Calculated properties

Compound	Space group	measured	Functional	Result
α-Ta2C	P-3m1	density = 15.1 g/cm³ (298 K)	r²SCAN+D4	density 15.05 g/cm³; energy above competing phases -105 meV/atom; states at Fermi level 0.21 per eV per atom
Si2Se	Cmcm	-	r²SCAN	density 3.17 g/cm³; energy above competing phases 56 meV/atom; cohesive energy 4.16 eV/atom
calcium metagermanate wollastonite	-	density = 3.75 g/cm³ (wollastonite type)	r²SCAN	density 3.67 g/cm³; energy above competing phases 16 meV/atom; cohesive energy 5.39 eV/atom
Ba2ZnF6	I4/mmm	-	r²SCAN	density 5.56 g/cm³; energy above competing phases 4 meV/atom; cohesive energy 4.87 eV/atom
alpha-PbO2-type germanium dioxide	-	GeO2 (rutile structure, P42/mnm): density = 6.279 g/cm³ (298 K); GeO2 (rutile, P42/mnm): cohesive energy = 340.9 kcal/mol	r²SCAN	density 6.31 g/cm³; energy above competing phases 36 meV/atom; cohesive energy 4.93 eV/atom
pyroxene SrMnGe2O6	-	-	r²SCAN+U	density 4.87 g/cm³; energy above competing phases -19 meV/atom
Zn3InAlO6	R3m	-	r²SCAN	density 5.73 g/cm³; energy above competing phases 33 meV/atom; cohesive energy 4.55 eV/atom
CaVP2O7	P-1	-	r²SCAN+U	density 3.43 g/cm³; energy above competing phases 0 meV/atom
ScZn2Ge	P4/mmm	-	r²SCAN	density 6.31 g/cm³; energy above competing phases 38 meV/atom; cohesive energy 3.14 eV/atom; states at Fermi level 0.26 per eV per atom
MgCd2ZnSe4	I-4	-	r²SCAN	density 4.94 g/cm³; energy above competing phases 7 meV/atom; cohesive energy 2.89 eV/atom
CsCl-type ThBi	-	-	r²SCAN	density 11.84 g/cm³; energy above competing phases 87 meV/atom; cohesive energy 4.75 eV/atom; states at Fermi level 0.51 per eV per atom
Sr2InOsO6	P21/c	-	r²SCAN	density 7.29 g/cm³; energy above competing phases -34 meV/atom; cohesive energy 5.35 eV/atom
CuAu-ordered GaAlAs2	P-4m2	-	r²SCAN+rVV10	density 4.52 g/cm³; energy above competing phases 4 meV/atom; cohesive energy 3.74 eV/atom
BiCuO2	P21/m	-	vdW-DF3-opt2	density 7.76 g/cm³; energy above competing phases 16 meV/atom
SrNdGaO4	I4mm	-	r²SCAN	density 6.68 g/cm³; energy above competing phases 4 meV/atom
K2AuBi	Cmcm	-	rev-vdW-DF2	density 5.77 g/cm³; energy above competing phases -27 meV/atom
LiBeSb	P63mc	-	r²SCAN	density 4.50 g/cm³; energy above competing phases 15 meV/atom; cohesive energy 2.97 eV/atom
Ge5Te6	P-3m1	-	r²SCAN+rVV10	density 6.26 g/cm³; energy above competing phases 28 meV/atom; cohesive energy 3.25 eV/atom; states at Fermi level 0.56 per eV per atom
Nb4Ru	C2/m	-	r²SCAN	density 9.23 g/cm³; energy above competing phases 59 meV/atom; cohesive energy 6.55 eV/atom; states at Fermi level 0.71 per eV per atom
TiAl3C3	P63/mmc	-	r²SCAN	density 3.59 g/cm³; energy above competing phases 56 meV/atom; cohesive energy 5.85 eV/atom; states at Fermi level 0.20 per eV per atom
GaSiO3	I41/a	-	r²SCAN	density 3.18 g/cm³; energy above competing phases 129 meV/atom; cohesive energy 5.60 eV/atom
Y5Ge2O12	C2/m	-	r²SCAN	density 5.38 g/cm³; energy above competing phases 36 meV/atom; cohesive energy 6.44 eV/atom; states at Fermi level 0.44 per eV per atom
BaSr5O6	C2/m	-	r²SCAN+rVV10	density 5.27 g/cm³; energy above competing phases 16 meV/atom; cohesive energy 5.41 eV/atom
TcIn	I4/mmm	-	r²SCAN+rVV10	density 9.49 g/cm³; energy above competing phases -17 meV/atom; cohesive energy 4.72 eV/atom; states at Fermi level 0.45 per eV per atom
Rb3Pd4F12	Im-3m	-	r²SCAN	density 5.00 g/cm³; energy above competing phases 31 meV/atom; cohesive energy 3.52 eV/atom; states at Fermi level 0.42 per eV per atom
Pr2NiTiO6	P21/c	-	r²SCAN+U	density 6.67 g/cm³; energy above competing phases -31 meV/atom
Sc3AsTe2	C2/m	-	r²SCAN+rVV10	density 5.46 g/cm³; energy above competing phases 41 meV/atom; cohesive energy 4.91 eV/atom; states at Fermi level 0.56 per eV per atom
In3SnI5	P212121	-	r²SCAN+rVV10	density 5.44 g/cm³; energy above competing phases 15 meV/atom; cohesive energy 2.58 eV/atom
Ca7Ga3N2	Cmmm	-	r²SCAN	density 3.11 g/cm³; energy above competing phases 19 meV/atom; cohesive energy 3.43 eV/atom; states at Fermi level 0.46 per eV per atom
Tb2H4Se	R-3m	-	r²SCAN	density 7.50 g/cm³; energy above competing phases -6 meV/atom
YTa3O9	P21/m	-	r²SCAN	density 8.48 g/cm³; energy above competing phases 2 meV/atom; cohesive energy 7.43 eV/atom
La6WO12	R-3	-	r²SCAN	density 6.59 g/cm³; energy above competing phases -14 meV/atom; cohesive energy 6.96 eV/atom